Simulation summary

LDA run on rhombohedral Au3TaS3Te in R3m finished: formation energy from the elements = -0.37 eV atom⁻¹